DFT results

α-cristobalite SiO2(101) surface with 4.9 single silanol groups per nm², band of the Si-O stretch of OH bonded to Si (mixed with the bend of OH bonded to Si; motion of the slab's own bonds; the lower in wavenumber of 2 such; 3 modes per cell) at the reacting site before the step O-HfCl3* + glycol → O-HfCl2(OCH2CH2OH)* + HCl (earlier: HfCl4 binds at O-H and loses Cl as HCl), 1.6 nm² cell by rev-vdW-DF2 (remark: not checked against measurements) => absolute IR intensity A per cell (E-field perpendicular to the surface) 190 km/mol
a-InGaZnO4 (6.9 OH/nm²), band of the Ga-O stretch of OH bonded to Ga (2 modes per cell) at the reacting site after the step O-GaMe2* + H2O → O-GaMe(OH)* + CH4 (earlier: GaMe3 binds at O-H and loses Me as CH4), 1.2 nm² cell by rev-vdW-DF2 (remark: not checked against measurements; one small patch, and a learned potential made the glass; the product may have lower forms) => absolute IR intensity A per cell (E-field perpendicular to the surface) 11 km/mol
bare Si(100), with buckled dimers (p(2×2)), band of the antisymmetric deformation of CH3 bonded to N (mixed with the bend of CH bonded to two C and Hf; 12 modes per cell) at the reacting site after the step HfCp(NMe2)3 → Hf(C5H5)(NMe2)2* + NMe2*, 1.2 nm² cell by r2SCAN+rVV10 (remark: not checked against measurements; the product may have lower forms) => absolute IR intensity A per cell (E-field perpendicular to the surface) 10 km/mol